Simulation summary

La2Ir4GaPb3 (P-4m2, #115)
functional: HSE
V/N: 22.1 Å³ per atom

BaAuAlF6 (P312, #149), under 1.5 GPa
functional: DSH
computed minimum direct energy gap: 6.449 eV